SiCl3CH3–MoSi2(110) adsorption system (tetragonal substrate, molybdenum/silicon surface termination)
functional: r2SCAN+rVV10//rev-vdW-DF2
remark: the same calculation in rev-vdW-DF2 missed its lab check on binding energies
harmonic free energy of adsorption at 10 Pa and 200 °C: -0.29 eV
harmonic free energy of adsorption at 10 Pa and 300 °C: -0.03 eV
harmonic free energy of adsorption at 10 Pa and 400 °C: 0.22 eV

NO adsorbed on Al/Cu-terminated η2-CuAl(001) (axes b < c < a)
functional: optB88-vdW//rev-vdW-DF2
remark: the same calculation in rev-vdW-DF2 missed its lab check on binding energies
harmonic free energy of adsorption at 10 Pa and 200 °C: -1.54 eV
harmonic free energy of adsorption at 10 Pa and 300 °C: -1.28 eV
harmonic free energy of adsorption at 10 Pa and 400 °C: -1.02 eV

Ni(PF3)4 adsorbed on Ni-terminated δ-Ni2Si(100) (axes b < a < c)
functional: optB88-vdW//rev-vdW-DF2
remark: the same calculation in rev-vdW-DF2 missed its lab check on binding energies; some starts fell apart, so it may be short-lived
harmonic free energy of adsorption at 10 Pa and 200 °C: 0.54 eV

Ni(CH2CHCH2)Cp adsorbed on Al-terminated NiAl(100)
functional: optB88-vdW//rev-vdW-DF2
remark: the same calculation in rev-vdW-DF2 missed its lab check on binding energies
harmonic free energy of adsorption at 10 Pa and 200 °C: -2.46 eV
harmonic free energy of adsorption at 10 Pa and 300 °C: -2.16 eV
harmonic free energy of adsorption at 10 Pa and 400 °C: -1.87 eV

AlHI2 adsorbed on Al/Cu-terminated θ-CuAl2(101)
functional: optB88-vdW//rev-vdW-DF2
remark: the same calculation in rev-vdW-DF2 missed its lab check on binding energies
harmonic free energy of adsorption at 10 Pa and 200 °C: -0.46 eV
harmonic free energy of adsorption at 10 Pa and 300 °C: -0.20 eV
harmonic free energy of adsorption at 10 Pa and 400 °C: 0.05 eV

adsorbed BH2N(C(CH3)(NCH3))(CH3) on the (0001) surface of cobalt
functional: rev-vdW-DF2
remark: this method missed its lab check on binding energies; a lower, chelated state may have been missed
harmonic free energy of adsorption at 10 Pa and 400 °C: -0.25 eV

Al(CH3CH(CH2)CH3)2Cp adsorbed on Al-terminated Ni2Al3(10-11)
functional: r2SCAN+rVV10//rev-vdW-DF2
remark: the same calculation in rev-vdW-DF2 missed its lab check on binding energies; an adsorbate's ring lies on the surface, and has nearly left its metal
harmonic free energy of adsorption at 10 Pa and 200 °C: -0.65 eV
harmonic free energy of adsorption at 10 Pa and 300 °C: -0.33 eV
harmonic free energy of adsorption at 10 Pa and 400 °C: -0.01 eV

Rh(acac)(cod) adsorbed on Rh(100), acac: acetylacetonate, cod: 1,5-cyclooctadiene
functional: optB88-vdW//rev-vdW-DF2
remark: the same calculation in rev-vdW-DF2 missed its lab check on binding energies; some starts fell apart, so it may be short-lived
harmonic free energy of adsorption at 10 Pa and 200 °C: -1.78 eV
harmonic free energy of adsorption at 10 Pa and 300 °C: -1.45 eV
harmonic free energy of adsorption at 10 Pa and 400 °C: -1.13 eV

Al(Me-amd)Cl2/RhAl(110) (Al/Rh termination), Me-amd: N,N'-dimethylacetamidinate
functional: optB88-vdW//rev-vdW-DF2
remark: the same calculation in rev-vdW-DF2 missed its lab check on binding energies
harmonic free energy of adsorption at 10 Pa and 200 °C: -0.25 eV
harmonic free energy of adsorption at 10 Pa and 300 °C: 0.08 eV

adsorbed PF3 on Si-terminated Mo5Si3(110)
functional: RPBE//rev-vdW-DF2
remark: the same calculation in rev-vdW-DF2 missed its lab check on binding energies
harmonic free energy of adsorption at 10 Pa and 200 °C: 0.67 eV
harmonic free energy of adsorption at 10 Pa and 300 °C: 0.92 eV
harmonic free energy of adsorption at 10 Pa and 400 °C: 1.16 eV

CH3CHCH2 adsorbed on the Al/Ru termination of RuAl(110)
functional: optB88-vdW//rev-vdW-DF2
remark: the same calculation in rev-vdW-DF2 missed its lab check on binding energies
harmonic free energy of adsorption at 10 Pa and 200 °C: 0.01 eV
harmonic free energy of adsorption at 10 Pa and 300 °C: 0.28 eV
harmonic free energy of adsorption at 10 Pa and 400 °C: 0.54 eV

H2O/Ir(100)
functional: r2SCAN+rVV10//rev-vdW-DF2
remark: the same calculation in rev-vdW-DF2 missed its lab check on binding energies
harmonic free energy of adsorption at 10 Pa and 200 °C: 0.33 eV
harmonic free energy of adsorption at 10 Pa and 300 °C: 0.54 eV
harmonic free energy of adsorption at 10 Pa and 400 °C: 0.74 eV

cyclo[C(CH3)(SiH3)CHCHCHCH] on Si-terminated ZrSi2(021) (c < a < b)
functional: optB88-vdW//rev-vdW-DF2
remark: the same calculation in rev-vdW-DF2 missed its lab check on binding energies
harmonic free energy of adsorption at 10 Pa and 200 °C: 0.28 eV
harmonic free energy of adsorption at 10 Pa and 300 °C: 0.60 eV
harmonic free energy of adsorption at 10 Pa and 400 °C: 0.91 eV

SiHI3/HfSi(210) adsorption system (Si-terminated surface, crystal axes chosen so that b < c < a)
functional: optB88-vdW//rev-vdW-DF2
remark: the same calculation in rev-vdW-DF2 missed its lab check on binding energies; an adsorbate has partly split; some starts fell apart, so it may be short-lived
harmonic free energy of adsorption at 10 Pa and 200 °C: -1.22 eV
harmonic free energy of adsorption at 10 Pa and 300 °C: -0.96 eV
harmonic free energy of adsorption at 10 Pa and 400 °C: -0.70 eV

SiF2I2 adsorbed on Si/Ti-terminated Ti5Si3(0001)
functional: optB88-vdW//rev-vdW-DF2
remark: the same calculation in rev-vdW-DF2 missed its lab check on binding energies; the program warned about an electronic state; an adsorbate has partly split
harmonic free energy of adsorption at 10 Pa and 200 °C: -1.37 eV
harmonic free energy of adsorption at 10 Pa and 300 °C: -1.10 eV
harmonic free energy of adsorption at 10 Pa and 400 °C: -0.83 eV

AlBr2Cl* on Al-terminated D0₂₃ (tI16) ZrAl3(110)
functional: RPBE//rev-vdW-DF2
remark: the same calculation in rev-vdW-DF2 missed its lab check on binding energies
harmonic free energy of adsorption at 10 Pa and 200 °C: -0.09 eV
harmonic free energy of adsorption at 10 Pa and 300 °C: 0.17 eV
harmonic free energy of adsorption at 10 Pa and 400 °C: 0.43 eV

SiH2(CH3)2/W(110)
functional: optB88-vdW//rev-vdW-DF2
remark: the same calculation in rev-vdW-DF2 missed its lab check on binding energies
harmonic free energy of adsorption at 10 Pa and 200 °C: -0.92 eV
harmonic free energy of adsorption at 10 Pa and 300 °C: -0.66 eV
harmonic free energy of adsorption at 10 Pa and 400 °C: -0.40 eV